When a neutral La vacancy (3-fold site) in La8Ge5Sb [I-4] (28-atom cell) is calculated with HISS+SOC (remark: doubtful), the DOS near E_F (about ±0.4 eV) is 0.317 states/eV per atom.
When AgCo2S4 [I41/amd] is calculated with N12, the DOS near E_F (about ±0.4 eV) is 0.514 states/eV per atom.
We ran HSE on InPt [Pm-3m] and found that its DOS near E_F (about ±0.4 eV) is 0.283 states/eV per atom.
When a silver substitutional on zinc (Ag_Zn) in PdPt2Zn4 [I4/mmm] (1 in 16) is calculated with optPBE-vdW, the DOS near E_F (about ±0.4 eV) is 0.286 states/eV per atom.
When Bi substituting for Se (site 1 of 3) in TaW3Se6Te2 [Pmm2] (8.33% Bi) is calculated with r²SCAN, the DOS near E_F (about ±0.4 eV) is 0.410 states/eV per atom.
We ran HSE on Mg5PtY [Cmcm] and found that its DOS near E_F (about ±0.4 eV) is 0.402 states/eV per atom.
We ran r²SCAN on Co2Fe3Ni7 [Pmmm] and found that its DOS near E_F (about ±0.4 eV) is 0.539 states/eV per atom, its spin polarization P close to the Fermi level is -50.54 % and its maximum spin magnetic moment on a single atom is 3.041 μ_B.
When a manganese substitutional on iridium (Mn_Ir) in Ir4Ni [C2/m] (1 in 24) is calculated with r²SCAN, the DOS near E_F (about ±0.4 eV) is 1.007 states/eV per atom, the spin polarization P close to the Fermi level is -8.34 %, the net spin magnetization integrated over the cell is 9.83 μ_B and the maximum spin magnetic moment on a single atom is 3.557 μ_B.
When a tantalum substitutional on hafnium (Ta_Hf) in HfSe2SnTe2 [P-3m1] (1 in 4) is calculated with HSE06+D3(BJ), the DOS near E_F (about ±0.4 eV) is 0.181 states/eV per atom.
We ran HSE on Sr2Pd3GaGe4 [C222] and found that its DOS near E_F (about ±0.4 eV) is 0.349 states/eV per atom.
When a neutral platinum vacancy (V_Pt) in Ba2GaPt [R3m] (28-atom cell) is calculated with r²SCAN, the DOS near E_F (about ±0.4 eV) is 0.893 states/eV per atom.
We ran GGA-PBEsol on a nickel substitutional on cobalt (Ni_Co) (site 5 of 5) in Co9Fe [P-6m2] (3.7% Ni) and found that its DOS near E_F (about ±0.4 eV) is 1.085 states/eV per atom, its spin polarization P close to the Fermi level is -35.32 %, its net spin magnetization integrated over the cell is 48.26 μ_B and its maximum spin magnetic moment on a single atom is 2.204 μ_B.
We ran GGA-PBEsol on an antimony substitutional on arsenic (Sb_As) in As2CaNi2Y [P-3m1] (25% Sb) and found that its DOS near E_F (about ±0.4 eV) is 0.629 states/eV per atom.
We ran GGA-PBEsol on Ca2GaIr2 [Immm] and found that its DOS near E_F (about ±0.4 eV) is 0.487 states/eV per atom.
We ran HSE on a silver substitutional on iridium (Ag_Ir) (site 1 of 3) in Ir4La2Sb3Sc [C222] (1 in 12) and found that its DOS near E_F (about ±0.4 eV) is 0.404 states/eV per atom.
We ran r2SCAN+D3(BJ) on a lutetium substitutional on yttrium (Lu_Y) in Sb2SiY4 [I-42d] (1 in 16) and found that its DOS near E_F (about ±0.4 eV) is 0.765 states/eV per atom.
We ran HSE on RhPt2 [I4/mmm] and found that its DOS near E_F (about ±0.4 eV) is 1.174 states/eV per atom.
When a neutral molybdenum vacancy (V_Mo) in MoTe8Ti2W [P-6m2] (48-atom cell) is calculated with vdW-DF-cx, the DOS near E_F (about ±0.4 eV) is 0.580 states/eV per atom.
When Sn3Si5Ge8 [R3m] is calculated with r²SCAN, the DOS near E_F (about ±0.4 eV) is 0.049 states/eV per atom.
We ran GGA-PBEsol on NiSiTa [P-62m] and found that its DOS near E_F (about ±0.4 eV) is 0.677 states/eV per atom.
When a scandium substitutional on tantalum (Sc_Ta) (site 1 of 2) in ordered Ta0.75Nb0.25W [Pmmm] (8.33% Sc) is calculated with r²SCAN, the DOS near E_F (about ±0.4 eV) is 0.791 states/eV per atom.
We ran GGA-PBEsol on Ta6Nb5 [C2/m] and found that its DOS near E_F (about ±0.4 eV) is 1.344 states/eV per atom.
When a neutral germanium-on-tungsten antisite defect (Ge_W) (next to 3 Ge and 7 Si) in Ge2Si8VW4 [Fmm2] (45-atom cell) is calculated with r²SCAN, the DOS near E_F (about ±0.4 eV) is 0.191 states/eV per atom.
We ran r2SCAN+D3(BJ) on an oxygen substitutional on nitrogen (O_N) in N2SiTi4 [Cmcm] (1 in 12) and found that its DOS near E_F (about ±0.4 eV) is 0.493 states/eV per atom.
We ran GGA-PBEsol on Zn substituting for Fe in MnFe2Si [Fm-3m] (1 in 16) and found that its DOS near E_F (about ±0.4 eV) is 0.799 states/eV per atom, its spin polarization P close to the Fermi level is 78.97 %, its net spin magnetization integrated over the cell is 24 μ_B and its maximum spin magnetic moment on a single atom is 2.454 μ_B.
We ran r2SCAN+D3(BJ)-ATM on a neutral aluminum vacancy (V_Al) (next to 6 Al and 6 Cu) in Al2Cu3Pt2 [R3m] (28-atom cell) and found that its DOS near E_F (about ±0.4 eV) is 0.391 states/eV per atom.
When Be17Zr2 [R-3m] is calculated with DFT-LDA, the DOS near E_F (about ±0.4 eV) is 0.165 states/eV per atom.
When Sc substituting for Ca (next to 12 Au and 2 Ca) in Ca2Au3Bi [P6/mmm] (1 in 12) is calculated with GGA-PBEsol (remark: doubtful), the DOS near E_F (about ±0.4 eV) is 0.355 states/eV per atom.
When famatinite-type AsCu3Se4 is calculated with AM05, the DOS near E_F (about ±0.4 eV) is 0.388 states/eV per atom.
We ran OFR2 on Ag2AuPd5 [Cmmm] and found that its DOS near E_F (about ±0.4 eV) is 0.907 states/eV per atom.
We ran HSE on a rubidium substitutional on barium (Rb_Ba) in ordered Ba0.5Sr0.5Ge [Pmc21] (1 in 8) and found that its DOS near E_F (about ±0.4 eV) is 0.240 states/eV per atom.
We ran r²SCAN on CFeHfRu2 [C2/m] and found that its DOS near E_F (about ±0.4 eV) is 0.428 states/eV per atom.